First-principles data

* EuMoF6 (R-3): r²SCAN+U plasma frequency ω<sub>p</sub> 0.37 eV, rms Fermi velocity ⟨v_F²⟩^(1/2) 0.53 ×10⁵ m/s, product of electrical resistivity ρ and carrier mean free path λ 210 ×10⁻¹⁶ Ω m², ω<sub>p</sub>,min 0.33 eV, highest plasma frequency ω<sub>p</sub> in any direction 0.45 eV, figure of merit ρλ along the optimal transport axis 154 ×10⁻¹⁶ Ω m²